{"compound": "MgAl2TiO6", "space_group": "R3", "system": "point defect S_O (site 1 of 2), 1 out of 24", "method": "HSE06 hybrid DFT", "lattice parameter a [Å]": 4.966, "length of lattice vector c [Å]": 13.47, "average of the 4 shortest interatomic distances from the doping site [Å]": 2.239, "ΔV/V (per-atom volumes) [%]": 4.042}
{"compound": "Zr5RuFe4", "space_group": "P4/mmm", "system": "(101) slab, t_film = 6.2 Å", "method": "HSE06 hybrid DFT", "theoretical E_gap [eV]": 0.00}
{"compound": "La2Ni2Zn", "space_group": "Immm", "system": "neutral point defect V_Zn, 30-atom supercell, elemental reference states", "method": "DFT (PBEsol)", "E_f [eV]": 1.65}
{"compound": "Ba3WO6", "space_group": "R-3", "method": "r2SCAN meta-GGA", "polycrystalline shear modulus in the Voigt-Reuss-Hill approximation [GPa]": 22.67, "Young's modulus E in the Hill approximation [GPa]": 62.63, "elastic stiffness constant C11 [GPa]": 129.5, "elastic stiffness constant C12 [GPa]": 66.80, "elastic stiffness constant C13 [GPa]": 71.61, "elastic stiffness constant C33 [GPa]": 114.9}
{"compound": "Ti2PdZn", "space_group": "I4/mmm", "method": "PET-MAD-S 1.6 (machine-learned potential)", "lowest zone-centre optic mode frequency (negative when imaginary) [1/cm]": 138.9}
{"compound": "BiSF", "space_group": "P3m1", "system": "freestanding sheet, 1-layer", "method": "r²SCAN+rVV10", "remark": "doubtful: it includes the strain energy of another functional's geometry", "heat of formation [eV per atom]": -1.30}
{"compound": "MoCuAl4", "space_group": "P4/mmm", "system": "(101) slab, t_film = 13.5 Å", "method": "r²SCAN+SOC", "theoretical E_gap [eV]": 0.00}
{"compound": "LaGa2Si2", "space_group": "P-3m1", "method": "DFT-LDA", "remark": "doubtful: it includes the strain energy of another functional's geometry", "heat of formation [eV per atom]": -0.36}
{"compound": "IrSbTe", "space_group": "P2_13", "method": "r2SCAN meta-GGA", "effective mass of electrons [mₑ]": 1.05}
{"compound": "Mg7ZnO8", "space_group": "Cm", "system": "neutral point defect V_O (site 7 of 8), 32-atom host supercell", "method": "HISS", "theoretical maximum gap around the Fermi energy [eV]": 2.535, "theoretical HOMO-LUMO gap [eV]": 2.535}
{"compound": "CaRh2Al2", "space_group": "P4/nmm", "system": "neutral Al vacancy (5-fold site), 30-atom cell, from the pure elements", "method": "r2SCAN meta-GGA", "E_f [eV]": 3.14}
{"compound": "YbF3", "space_group": "Pnma", "system": "(010) slab, t_film = 16.9 Å", "method": "DFT (PBEsol)", "average nearest-neighbor distance ⟨dNN⟩ [Å]": 2.200, "height difference between the highest and lowest nuclei in the film [Å]": 15.99, "minimum interatomic distance [Å]": 2.159}
{"compound": "CsScHgF6", "space_group": "P312", "system": "neutral point defect Ne_i, 27-atom supercell, elemental reference states", "method": "HSE06 hybrid DFT", "E_f [eV]": 0.11}
{"compound": "KNa2Sb", "space_group": "Fm-3m", "system": "(110) surface, 13.6 Å film", "method": "DFT (PBEsol)", "average nearest-neighbor distance ⟨dNN⟩ [Å]": 3.229, "height difference between the highest and lowest nuclei in the film [Å]": 11.12, "minimum interatomic distance [Å]": 3.133}
{"compound": "Cd3Zn2S2Se3", "space_group": "R3m", "system": "(11-20) surface, 4.1 Å film", "method": "HSE06 hybrid DFT", "theoretical E_gap [eV]": 3.11}
{"compound": "BaIn2Te4", "space_group": "P4/nbm", "method": "HSE06 hybrid DFT", "theoretical E_gap [eV]": 1.56}
{"compound": "CaMo2O4", "space_group": "Cmcm", "system": "neutral point defect V_Mo, 42-atom supercell, elemental reference states", "method": "OFR2", "remark": "doubtful: it includes the strain energy of another functional's geometry", "E_f [eV]": -1.13}
{"compound": "TiHfPt2Se8", "space_group": "P2/m", "method": "DFT-LDA", "remark": "doubtful: it includes the strain energy of another functional's geometry", "excess enthalpy over a mechanical mixture of P2/m TiPt3Se8 and P2/m TiHf3Se8 [meV/atom]": 55.89}
{"compound": "In2GaAl3Sb6", "space_group": "P-4m2", "system": "neutral point defect Al_i, 24-atom host supercell", "method": "r2SCAN meta-GGA", "remark": "doubtful", "total magnetic moment per cell [Bohr magnetons]": 0.197, "largest local spin magnetic moment μ_spin [Bohr magnetons]": 0.043}
{"compound": "Na2Li2CaBi2", "space_group": "R-3m", "method": "rev-vdW-DF2", "theoretical maximum gap around the Fermi energy [eV]": 0.456, "theoretical HOMO-LUMO gap [eV]": 0.456}
{"compound": "PtV2Te6", "system": "point defect Sb_Te (next to 1 Pt and 2 V) in a sheet, 1 out of 18", "method": "HSE06 hybrid DFT", "remark": "doubtful", "total magnetic moment per cell [Bohr magnetons]": 8.929}
{"compound": "Ga3AlAs2Sb2", "space_group": "Pm", "method": "DFT (PBEsol)", "theoretical HOMO-LUMO gap [eV]": 0.000}
{"compound": "MgI2", "space_group": "R-3m", "system": "sheet, 2 layers", "method": "HSE06+D3", "theoretical E_gap [eV]": 4.55}
{"compound": "Hf2Si", "space_group": "I4/mcm", "system": "point defect Pt_Hf, 1 out of 16", "method": "r2SCAN meta-GGA", "density of electronic states g(E) within roughly 0.4 eV on either side of the Fermi level [states/eV per atom]": 0.512}